[rev-vdW-DF2] PbZrCO (P3m1): average volume per atom = 19 A^3/atom
[DFT-LDA] CaLi6Cl8 (Fm-3m): CBM effective mass = 1.23 mₑ
[GGA-PBE] Ag2CdPb (Fm-3m): D(E) averaged from about 0.2 eV below to about 0.2 eV above EF = 0.320 states/eV per atom, average Fermi velocity = 11.86 10⁵ m/s, C11 = 56.10 GPa, C12 = 57.08 GPa, C44 = 2.57 GPa
[GGA-PBEsol] MgNaPO3 (Cmcm) (remark: doubtful): D(E) averaged from about 0.4 eV below to about 0.4 eV above EF = 0.604 states/eV per atom
[DFT-LDA] cuprite-type silver oxide, (001) biaxial strain, ε = -1.6%: wavenumber of the lowest-lying optical phonon at the Brillouin zone centre (negative if imaginary) = 29.88 cm-1
[DFT-LDA] Ti2HfSiO8 (Pm) (remark: doubtful: the differences between the cells may be largely numerical noise or rounding): harmonic mean of the directional hole effective masses = 1.788 mₑ
[GGA-PBE] Ti2ZrHfN4 (Pmmm), biaxially strained by +1.6% in the (010) plane, cell otherwise fixed: D(E) averaged from about 0.2 eV below to about 0.2 eV above EF = 0.437 states/eV per atom, energy relative to the unstrained structure = 10.39 meV atom⁻¹, average in-plane normal stress (+ tensile, − compressive) = 9.362 GPa
[PET-OMat-S (machine-learned potential)] Cs2RbInF6 (Fm-3m), -1.5% uniaxial strain along [111]: average volume per atom = 22 A^3/atom